Computed values

[DFT-r2SCAN] tetragonal Ag2CdI4 [I-42m]: average electron effective mass = 0.28 m0
[SOGGA] rhombohedral YCo2Zn [R3m], neutral Zn vacancy, 32-atom host supercell: DOS within ~0.4 eV of E_F = 0.991 states/eV per atom, spin polarisation near the Fermi level = -32.36 %, total magnetic moment per cell = 18.98 μ_B, largest atomic spin magnetic moment = 1.408 μ_B
[DFT-HSE06] Pt3TeSe5, Sb substituting for Te in a sheet, 1 in 4 (remark: doubtful: it includes the strain energy of another functional's geometry): substitution energy E_sub = 1.1 eV
[DFT-r2SCAN] Al2GeSe [I-42d], S substituting for Se, 1 in 10: substitution energy E_sub = -0.2 eV
[DFT-PBEsol] Ta2CN [Cmc21], (110) surface, 8.2 Å film: E_vac − E_F = 3.1 eV
[DFT-HSE06] RbLaW2O8 [C2/m], Cl substituting for O (site 4 of 5), 1 in 16: cell length a = 10.52 angstrom, unit-cell edge length b = 11.15 angstrom, c = 7.715 angstrom, average nearest-neighbor distance at the doped site = 2.401 angstrom, volume change per atom = 4.276 %
[r²SCAN+rVV10] orthorhombic TaNiTe2 [Pmna], nanosheet, thickness 1 layer: cleaving energy = 0.4 J/m^2
[HSE06+D3] monoclinic InSbSTe2 [Pm]: average interlayer spacing = 9.919 angstrom
[DFT-HSE06] beta′-MoO3, substitutional Hf on the Mo site (site 2 of 2), substitution level 1/8 (remark: doubtful: the cell isn't fully relaxed): substitution energy E_sub = -0.6 eV
[DFT-PBEsol] Ni5CuAl4 [P4/mmm], (110) surface, 8.1 Å film (remark: doubtful): DOS within ~0.2 eV of E_F = 0.534 states/eV per atom
[DFT-HSE06] Sr2Au [Pnnm], (001) surface, 6.7 Å film: calculated band gap = 0.0 eV
[rev-vdW-DF2] orthorhombic Pd5In2Ge(100) slab [Pbam], 14.0 Å thick film: E_vac − E_F = 4.6 eV
[DFT-r2SCAN] triclinic MgAuF5 [P-1], neutral F vacancy (site 2 of 3), 28-atom host supercell: total magnetic moment per cell = 1.001 μ_B, largest atomic spin magnetic moment = 0.578 μ_B
[DFT-HSE06] tetragonal NbWMo3(100) slab [I4mm], 6.3 Å thick film (remark: doubtful: it includes the strain energy of another functional's geometry): specific surface energy = 3.7 J/m^2
[M06-SX] Cd2SSe [Pmm2], neutral Se vacancy (site 2 of 2), 24-atom cell: calculated maximum bandgap in the neighbourhood of the Fermi energy = 1.531 eV, calculated electronic gap between occupied and empty levels = 1.531 eV
[evGW0@r²SCAN] trigonal AlAsSiS [P3m1]: calculated band gap = 2.2 eV
[DFT-HSE06] cubic perovskite BaNbO3 [Pm-3m] (remark: doubtful: the k-mesh, or the interpolation on it, may be too coarse): DOS within ~0.4 eV of E_F = 0.254 states/eV per atom
[LDA+U] orthorhombic MgCu2O3(010) slab [Pmmn], 4.7 Å thick film (remark: doubtful: it includes the strain energy of another functional's geometry): specific surface energy = 1.8 J/m^2
[DFT-HSE06] rhombohedral Ba8Ir4AlGa3 [R3m]: V/N = 38 Å³/atom
[DFT-r2SCAN] Fr3FeF6 [Fm-3m], Mg substituting for Fe, 1 in 4: cell length a = 9.619 angstrom, mean dopant–neighbour distance over the 6 closest atoms = 1.998 angstrom, volume change per atom = -0.498 %
[rev-vdW-DF2] CaLa2Zn [P4mm]: DOS within ~0.2 eV of E_F = 1.151 states/eV per atom, average Fermi velocity = 2.836 10⁵ m/s
[AM05] monoclinic TiCoNi2Si2 [P2_1/m], neutral Ti-on-Si antisite defect (7-fold site), 24-atom cell, chemical potentials of the pure elements (remark: doubtful: it includes the strain energy of another functional's geometry): ΔE_f = 1.5 eV
[DFT-HSE06] hexagonal NbMoCN [P-6m2], substitutional Sb on the Mo site, substitution level 1/8: substitution energy E_sub = 5.5 eV
[HSE06+D3(BJ)] monoclinic TaW2MoS8 [Cm], neutral S vacancy (site 4 of 8), 24-atom cell, chemical potentials of the pure elements (remark: doubtful: it includes the strain energy of another functional's geometry): ΔE_f = 3.9 eV